Relaxed structures from a DFT study of Ga on Si's site near the interface of SiO2 on the polar faces of GaN

They can include metastable forms and reference structures, such as a clean host or a free molecule. Learned potentials proposed many of the starting structures, and made any amorphous part.

A periodic cell (Ga159H12N150O146Si65, charge -1), relaxed in HSE06:
532
Lattice="11.0371 11.4701 0 -11.9201 11.4701 0 0.483 -0.349 25.1699" pbc="T T T"
N -9.15 8.878 0.45
N -3.021 7.215 0.484
N -3.355 18.71 0.548
N 4.609 11.045 0.628
N -6.872 11.169 0.615
N -2.097 4.188 0.706
N 0.126 6.488 0.73
N -6.062 8.041 0.679
N -2.504 15.639 0.686
N 5.805 16.35 0.737
N 2.802 17.21 0.703
N -0.283 17.954 0.732
N 3.209 5.779 0.815
N 5.461 7.988 0.762
N 1.484 11.833 0.818
N 0.601 14.912 0.822
N -5.646 16.425 0.762
N -1.162 1.195 0.921
N 1.023 3.486 0.879
N -0.738 9.553 0.86
N 7.742 10.343 0.879
N -3.749 10.363 0.865
N -10.019 11.961 0.869
N -1.547 12.628 0.894
N -4.687 13.424 0.893
N 6.759 13.386 0.898
N -1.176 21.054 0.851
N -7.778 14.234 0.982
N 3.678 14.15 0.971
Ga -7.384 9.39 1.216
Ga -3.465 5.444 1.253
Ga -1.213 7.737 1.278
Ga -4.27 8.554 1.321
Ga -10.422 10.116 1.334
Ga -0.762 16.199 1.348
Ga -3.853 16.918 1.267
Ga 1.473 18.546 1.265
Ga -1.603 19.223 1.3
Ga -2.506 2.436 1.443
Ga -0.356 4.752 1.381
Ga 5.01 6.249 1.444
Ga 7.212 8.532 1.361
N 2.359 8.801 1.354
Ga 4.141 9.299 1.36
Ga -5.14 11.615 1.393
Ga 6.308 11.566 1.379
Ga 3.306 12.286 1.365
Ga -8.187 12.402 1.363
Ga -2.883 13.889 1.422
Ga 2.353 15.455 1.418
Ga 4.572 17.69 1.353
Ga 0.564 1.724 1.515
Ga 2.779 4.018 1.468
Ga 1.846 7.042 1.487
Ga 1.042 10.057 1.467
Ga -1.996 10.872 1.505
Ga 9.466 10.893 1.512
Ga 0.196 13.123 1.465
Ga 5.441 14.648 1.516
Ga -5.997 14.708 1.501
N -3.412 5.506 3.249
N -7.368 9.339 3.218
N 1.486 18.533 3.247
N -0.336 4.721 3.34
N -6.475 6.272 3.298
N -1.221 7.777 3.274
N -4.278 8.546 3.277
N 7.24 8.531 3.319
N -10.433 10.088 3.293
N -5.154 11.611 3.349
N -8.225 12.378 3.341
N -0.745 16.202 3.311
N -3.825 16.972 3.261
N -1.625 19.258 3.274
N 0.592 1.69 3.433
N -2.516 2.446 3.394
N 2.787 3.97 3.399
N 5.002 6.254 3.384
N 1.871 6.95 3.446
N 4.215 9.333 3.384
N 0.966 10.13 3.431
N -2.062 10.852 3.429
N 9.441 10.854 3.434
N 6.339 11.605 3.355
N 3.254 12.351 3.354
N 0.173 13.159 3.398
N -2.933 13.908 3.379
N -6.018 14.676 3.428
N 5.441 14.669 3.432
N 2.347 15.458 3.356
Ga 2.374 8.819 3.793
Ga -2.968 7.268 3.942
Ga -6.051 8.063 3.914
Ga -9.107 8.832 3.929
Ga 2.797 17.25 3.932
Ga -0.286 17.997 3.903
Ga -1.179 1.181 4.031
Ga 1.013 3.487 4.012
Ga -2.102 4.245 3.967
Ga -5.153 5.005 3.966
Ga 3.24 5.748 4.03
Ga 0.096 6.507 3.988
Ga 5.469 8.043 4
Ga -0.751 9.547 4.006
Ga -3.836 10.328 3.972
Ga 7.653 10.321 3.98
Ga -6.918 11.098 3.959
Ga 4.585 11.091 4.012
Ga -9.992 11.868 3.971
Ga 1.484 11.867 4.017
Ga -1.597 12.641 4.016
Ga -4.699 13.388 4.004
Ga 6.763 13.376 4.007
Ga 3.659 14.146 3.987
Ga -7.803 14.163 4.006
Ga 0.58 14.947 3.982
Ga -2.515 15.71 3.956
Ga -5.573 16.475 3.996
Ga -3.372 18.734 3.954
Ga -1.152 21.027 3.961
N 1.012 3.471 5.946
N -2.099 4.251 5.921
N -5.16 5.012 5.917
N 0.114 6.52 5.946
N -2.971 7.283 5.908
N -6.04 8.062 5.888
N -9.11 8.839 5.892
N 2.369 8.832 5.882
N -3.831 10.332 5.931
N 7.657 10.327 5.941
N -6.916 11.1 5.925
N -10.008 11.863 5.925
N -4.719 13.395 5.947
N 6.75 13.394 5.948
N 3.656 14.175 5.943
N 0.573 14.941 5.923
N -2.527 15.715 5.913
N -5.583 16.472 5.947
N 2.806 17.248 5.88
N -0.29 18 5.877
N -3.385 18.746 5.92
N -1.151 21.037 5.912
N -1.177 1.173 5.979
N 3.259 5.753 5.965
N 5.465 8.039 5.963
N -0.741 9.557 5.952
N 4.572 11.11 5.972
N 1.471 11.876 5.965
N -1.611 12.64 5.972
N -7.816 14.171 5.962
Ga -2.527 2.461 6.538
Ga 1.923 7.057 6.495
Ga 1.041 10.071 6.548
Ga 9.432 10.828 6.547
Ga -2.955 13.925 6.544
Ga 5.435 14.697 6.542
Ga 2.333 15.477 6.527
Ga -0.755 16.213 6.518
Ga 1.486 18.519 6.497
Ga -1.625 19.268 6.538
Ga 0.609 1.681 6.57
Ga 2.767 3.993 6.58
Ga -0.324 4.73 6.556
Ga -3.415 5.516 6.591
Ga -6.476 6.283 6.557
Ga 5.013 6.266 6.606
Ga -1.212 7.793 6.57
Ga -4.28 8.557 6.569
Ga 7.218 8.55 6.591
Ga -7.349 9.321 6.566
Ga 4.117 9.309 6.558
Ga -10.442 10.092 6.573
Ga -2.055 10.833 6.563
Ga -5.147 11.61 6.565
Ga 6.339 11.607 6.578
Ga -8.251 12.375 6.553
Ga 3.234 12.378 6.561
Ga 0.166 13.155 6.579
Ga -6.036 14.691 6.565
Ga -3.839 16.979 6.603
N 1.941 7.047 8.439
N 1.5 18.527 8.427
N 0.62 1.674 8.53
N 2.731 4.009 8.519
N -0.326 4.714 8.497
N -6.471 6.286 8.522
N -1.211 7.801 8.517
N -4.269 8.567 8.536
N -7.336 9.322 8.543
N 1.028 10.095 8.543
N -2.037 10.828 8.515
N 9.452 10.821 8.498
N -5.14 11.616 8.522
N 6.348 11.617 8.534
N -8.265 12.38 8.505
N 3.226 12.386 8.511
N 0.177 13.157 8.55
N -2.975 13.923 8.483
N 8.495 13.934 8.467
N -6.054 14.702 8.517
N 5.422 14.712 8.492
N 2.305 15.502 8.466
N -0.772 16.207 8.464
N -1.641 19.279 8.493
N -3.434 5.518 8.558
N 5.011 6.27 8.566
N 7.222 8.561 8.555
N 4.145 9.319 8.554
N -10.446 10.1 8.551
N -3.866 16.977 8.574
Ga 0.175 6.526 9.003
Ga 9.84 12.653 9.013
Ga 3.627 14.214 9.04
Ga -0.269 18.007 8.998
Ga -2.096 4.229 9.133
Ga 2.348 8.798 9.127
Ga -6.919 11.142 9.11
Ga 4.567 11.134 9.109
Ga -1.64 12.644 9.05
Ga -4.738 13.419 9.14
Ga 6.738 13.429 9.121
Ga -7.852 14.203 9.065
Ga 0.565 14.977 9.132
Ga -2.529 15.69 9.143
Ga 1.909 20.277 9.134
Ga 0.989 3.464 9.197
Ga 3.227 5.78 9.181
Ga -2.96 7.293 9.206
Ga -6.002 8.036 9.2
Ga 5.477 8.032 9.206
Ga -0.719 9.552 9.203
Ga -3.796 10.348 9.177
Ga 7.694 10.348 9.166
Ga -9.999 11.874 9.222
Ga 1.495 11.858 9.184
Ga 5.836 16.467 9.229
Ga 2.795 17.261 9.156
Ga -3.389 18.756 9.203
Ga -1.158 21.025 9.199
Ga -5.639 16.458 9.259
N 0.236 6.524 10.873
N 9.803 12.668 10.89
N -7.917 14.238 10.948
N 3.557 14.251 10.919
N -0.214 18.015 10.868
N -1.635 12.655 10.955
N -2.114 4.219 11.072
N 3.241 5.776 11.108
N -9.09 8.816 11.085
N 2.384 8.813 11.077
N -3.735 10.378 11.119
N 7.756 10.379 11.112
N -6.94 11.166 11.081
N 4.548 11.164 11.092
N -4.774 13.425 11.088
N 6.693 13.442 11.069
N 0.498 14.976 11.144
N -2.545 15.668 11.091
N 2.804 17.265 11.078
N 0.908 3.439 11.222
N -2.964 7.284 11.183
N -5.984 8.065 11.224
N 5.494 8.063 11.23
N -0.679 9.487 11.216
N 5.782 16.445 11.246
N -3.397 18.744 11.182
N -1.124 20.972 11.235
N -9.982 11.886 11.284
N 1.514 11.892 11.271
N -5.694 16.434 11.277
Ga -7.333 9.361 11.46
Ga 4.136 9.355 11.452
Ga 0.093 13.142 11.489
Ga -0.367 4.855 11.609
Ga -0.808 16.342 11.602
Ga 0.445 1.586 11.695
Ga -1.118 7.61 11.653
Ga -1.942 10.881 11.73
Ga 9.548 10.922 11.67
Ga -5.119 11.631 11.708
Ga 6.369 11.642 11.673
Ga -8.162 12.524 11.718
Ga 3.331 12.537 11.709
Ga -2.979 13.874 11.707
Ga 8.488 13.898 11.655
Ga -6.184 14.592 11.722
Ga 5.289 14.61 11.696
Ga -1.565 19.089 11.665
Ga 2.731 4.01 11.786
Ga -3.451 5.464 11.764
Ga 1.907 7.015 11.779
Ga 2.309 15.505 11.759
Ga -3.888 16.924 11.778
Ga 1.467 18.487 11.768
Ga -4.202 8.634 11.895
Ga 7.279 8.63 11.873
Ga -10.38 10.042 11.901
Ga 1.086 10.038 11.887
Ga 4.916 6.288 11.977
Ga 4.479 17.759 11.954
O -0.855 6.063 13.058
O -1.288 17.519 13.07
O 10.512 11.811 13.18
O -7.019 13.519 13.196
O 4.419 13.555 13.17
H 2.753 3.943 13.314
H 1.701 6.94 13.295
O -1.212 11.487 13.328
H 2.282 15.423 13.288
H 1.249 18.395 13.28
O -5.404 11.198 13.412
O 6.207 11.327 13.413
O -3.057 13.375 13.442
O 8.501 13.477 13.417
O -3.298 5.314 13.554
O 1.447 9.707 13.617
O -3.736 16.79 13.569
O 0.966 21.196 13.649
O -4.086 8.938 13.695
O 7.416 8.962 13.662
O 4.748 6.472 13.804
O 4.291 17.853 13.78
Si -1.884 5.603 14.24
Si 9.376 12.413 14.239
Si -2.234 12.292 14.312
Si -2.312 17.033 14.252
Si -4.536 10.314 14.434
Si 7.071 10.377 14.372
O 8.487 11.142 14.732
Si -6.977 13.875 14.801
Si 4.486 13.927 14.77
O 5.589 15.13 14.849
Si -9.167 9.484 14.94
Si 2.323 9.498 14.93
O 3.522 10.611 14.862
O -3.239 11.175 14.938
O -5.903 15.102 14.912
O -1.787 15.676 14.927
O 2.678 19.555 14.929
O -1.34 4.278 14.962
O -8.061 10.677 14.99
O 3.059 8.065 15.056
Si 3.427 18.135 15.114
Si 3.893 6.684 15.159
O 2.821 5.455 15.317
O -1.901 6.848 15.273
O -8.443 14.338 15.295
O 3.044 14.402 15.317
O 2.307 16.95 15.314
O -2.305 18.24 15.33
O -1.396 13.101 15.449
O -0.913 1.696 15.456
O 4.964 12.675 15.648
O 0.964 3.501 15.673
O -5.558 10.134 15.693
O 6.075 10.25 15.659
O -6.514 12.64 15.72
O 0.508 14.913 15.678
Si -0.603 3.219 15.923
Si 2.485 3.99 15.905
Si 4.704 11.091 15.867
Si -1.066 14.618 15.91
Si 2.001 15.482 15.926
O -4.163 5.858 16.01
Si -6.843 11.07 15.987
Si 6.305 15.797 16.141
O -4.589 17.287 16.06
O 1.402 9.71 16.229
Si -5.185 15.767 16.205
O 1.008 21.019 16.286
Si -3.016 6.958 16.424
O -6.76 6.752 16.533
Si -3.438 18.381 16.461
O 4.759 6.754 16.574
O 8.127 8.487 16.638
O -3.385 8.521 16.656
O -1.165 10.011 16.738
O -4.054 14.751 16.729
O 7.444 14.789 16.672
O -1.494 21.302 16.832
O -6.327 15.891 17.35
O 5.154 15.894 17.281
Si 0.292 9.633 17.371
Si -2.599 9.713 17.442
O 4.157 10.873 17.362
O -1.602 14.792 17.449
O -1.151 3.363 17.457
O 2.65 4.047 17.488
Si 8.949 9.625 17.462
O -7.317 10.861 17.518
O 2.125 15.577 17.514
Si -0.028 21.033 17.488
O 8.058 10.961 17.631
O -3.59 10.963 17.694
O -2.426 6.463 17.844
Si 4.78 17.376 17.842
Si 5.223 5.906 17.902
O -2.868 17.947 17.908
Si -2.684 3.209 18.017
O 0.192 8.109 17.967
Si -3.12 14.658 18.056
O 0.037 19.605 18.262
O 0.707 10.743 18.493
O -10.671 10.765 18.515
O -4.932 6.409 18.672
O 6.552 6.379 18.764
O -3.364 13.276 18.833
O 8.116 13.282 18.77
Si 2.636 4.87 18.856
O 3.979 5.789 18.929
O -2.15 9.289 18.948
Si 4.381 11.362 18.88
Si 7.511 11.796 18.921
Si 2.261 16.311 18.928
O 3.589 17.244 18.918
O 1.316 5.807 18.966
Si -3.398 5.958 19.037
O 9.286 9.183 18.987
Si -7.141 11.399 19.033
Si -4.024 11.815 19.012
O 5.921 11.805 19.015
O -3.159 4.352 19.072
O -3.567 15.815 19.107
Si -3.814 17.42 19.114
O -5.611 11.877 19.193
O -8.058 12.722 19.244
O 3.504 12.686 19.191
O 0.996 17.276 19.22
Si 0.787 7.314 19.253
O 2.104 8.183 19.575
Si 0.537 18.786 19.567
O 3.966 10.089 19.797
O 2.677 3.7 19.954
Si -10.847 11.315 20.033
Si 0.649 11.309 20.018
O 2.396 15.105 19.974
O -7.533 10.182 20.054
O 1.492 1.393 20.219
O 1.169 12.824 20.233
O 1.819 19.563 20.173
Si -2.128 10.139 20.331
Si 9.316 10.1 20.327
O -3.436 11.08 20.336
O 8.036 11.074 20.279
Si 2.641 13.54 20.272
Si -8.979 13.608 20.251
O -2.933 6.62 20.421
O 10.575 11.098 20.45
O -0.325 7.202 20.458
Si 2.753 9.309 20.518
O -0.876 11.143 20.507
O -3.296 18.042 20.511
O -0.69 18.681 20.629
Si -8.684 9.423 20.922
O 1.61 10.381 20.924
O -9.921 10.459 21.037
Si -1.75 7.384 21.224
Si -2.14 18.866 21.303
O -2.076 8.958 21.414
O -2.544 20.43 21.451
O 3.479 13.576 21.648
O -8.203 13.666 21.653
O 3.111 8.504 21.85
O 4.946 11.479 22.302
O -8.264 8.98 22.428
O -6.392 11.879 22.442
O -1.86 6.786 22.756
Si 4.409 12.896 22.781
Si -7.224 13.187 22.824
O -2.076 18.364 22.865
O 5.472 8.845 23.118
O 0.973 7.62 23.305
Si 2.406 8.358 23.282
O -5.834 9.053 23.448
O -0.444 4.603 23.536
O 5.587 13.739 23.514
O -6.368 14.363 23.522
O 4.499 16.014 23.464
O -0.901 16.14 23.547
O 0.729 19.13 23.529
O -1.711 2.231 23.631
O -3.12 4.437 23.645
O 2.326 4.968 23.641
O 5.068 5.581 23.64
O -4.54 6.603 23.622
O 0.802 12.096 23.556
O -1.765 13.654 23.568
O -3.56 15.459 23.575
O 1.896 16.53 23.561
O -4.58 17.791 23.619
O 1.09 1.165 23.749
Ga 5.538 10.51 23.715
O -3.24 8.641 23.829
O -1.558 10.551 23.85
O 9.857 10.639 23.843
Ga -5.869 10.814 23.789
O -4.098 11.254 23.843
O 3.814 18.437 23.804
Si 1.887 20.187 23.79
Ga 0.737 5.902 23.928
Si -2.972 7.058 23.905
O 8.2 8.617 23.852
O 2.336 9.87 23.903
O -9.801 10.214 23.898
O 7.258 11.143 23.853
Ga 6.151 15.476 23.945
Ga -5.292 15.882 23.949
Ga 0.33 17.389 23.934
Ga 5.826 7.384 23.981
O 3.324 12.439 23.963
O -8.254 12.546 23.963
Si -2.063 15.149 24.02
Si -3.222 18.567 23.986
Ga -0.653 0.878 24.121
Si -1.698 3.771 24.055
O 3.398 7.342 24.113
Si -5.754 7.622 24.077
Ga -0.906 12.211 24.094
Si 3.346 16.888 24.075
Si 2.075 11.447 24.227
Si 3.576 5.714 24.253
Si 8.403 10.149 24.284
Si -3.037 10.158 24.271
Si -9.619 11.765 24.285
H 1.526 3.101 25.028
H -0.282 9.309 25.013
H 7.206 12.999 25.044
H -4.195 13.055 25.04
H 1.114 14.551 24.97
H -0.749 20.812 25.005
H 4.229 13.792 25.126
H -7.208 13.964 25.136
